formula  space group  system  theory  result
MoRh2Zn  P4/mmm  -  DFT (PBEsol)  unit cell dimension a 2.793 angstrom; cell parameter along the c axis 7.056 angstrom
W2Mo2S5Te3  P3m1  As substitutional on Te (AsTe) (site 3 of 3), site fraction 1/9  r2SCAN+D3(BJ)  unit cell dimension a 3.296 angstrom; cell parameter along the c axis 25.91 angstrom; average nearest-neighbor distance at the 3-coordinate dopant site 2.558 angstrom; change in cell volume per atom -0.773 %
Ti2Pd5  P-1  Zr substitutional on Ti (ZrTi), site fraction 1/8  DFT (r2SCAN)  unit cell dimension a 4.716 angstrom; length of lattice vector b 6.741 angstrom; cell parameter along the c axis 7.237 angstrom; average nearest-neighbor distance at the 12-coordinate dopant site 2.839 angstrom; change in cell volume per atom 1.407 %
Ta6NbVC4  P3m1  -  DFT (PBEsol)  unit cell dimension a 3.078 angstrom; cell parameter along the c axis 19.45 angstrom
monoclinic ZrO2  P21/c  Rh substituting for Zr, 1 in 8  DFT (PBEsol)  unit cell dimension a 5.123 angstrom; length of lattice vector b 5.133 angstrom; cell parameter along the c axis 5.328 angstrom; average nearest-neighbor distance at the 7-coordinate dopant site 2.146 angstrom; change in cell volume per atom -0.699 %
palmierite-type Sr3V2O8  -  In substitutional on Sr (In_Sr) (10-fold site), doped with 16.7% indium  DFT (r2SCAN)  unit cell dimension a 5.615 angstrom; cell parameter along the c axis 19.85 angstrom; average nearest-neighbor distance at the 10-coordinate dopant site 2.705 angstrom; change in cell volume per atom -1.124 %
Hf4NiSi  I422  Pt substituting for Ni, 1 in 4  DFT (r2SCAN)  unit cell dimension a 6.448 angstrom; cell parameter along the c axis 5.333 angstrom; average nearest-neighbor distance at the 10-coordinate dopant site 2.790 angstrom; change in cell volume per atom 1.263 %
double perovskite MgLa2TiO6  -  Si substitutional on O (SiO) (site 3 of 3), site fraction 1/24  DFT (r2SCAN)  unit cell dimension a 5.693 angstrom; length of lattice vector b 5.683 angstrom; cell parameter along the c axis 9.779 angstrom; average nearest-neighbor distance at the 2-coordinate dopant site 2.359 angstrom; change in cell volume per atom 4.591 %
Ca2SnTe3  Immm  -  hybrid DFT (HSE06)  unit cell dimension a 4.517 angstrom; length of lattice vector b 6.377 angstrom; cell parameter along the c axis 13.60 angstrom; density 4.931 g cm⁻³; mean distance to the closest neighbouring atom 3.189 angstrom; shortest interatomic contact 3.188 angstrom
VPt12Zn3  P4/mmm  Ni substitutional on Pt (Ni_Pt) (site 2 of 5), doped with 4.17% nickel  DFT (r2SCAN)  unit cell dimension a 3.897 angstrom; cell parameter along the c axis 15.42 angstrom; average nearest-neighbor distance at the 12-coordinate dopant site 2.708 angstrom; change in cell volume per atom -0.853 %
In3Ga4P3As4  Cm  -  DFT (r2SCAN)  unit cell dimension a 7.056 angstrom; length of lattice vector b 4.073 angstrom; cell parameter along the c axis 23.53 angstrom
Hf3Pd5  P4/mmm  Ni substituting for Pd (site 2 of 3), 1 in 20  DFT (r2SCAN)  unit cell dimension a 3.415 angstrom; cell parameter along the c axis 11.69 angstrom; average nearest-neighbor distance at the 10-coordinate dopant site 2.768 angstrom; change in cell volume per atom -0.742 %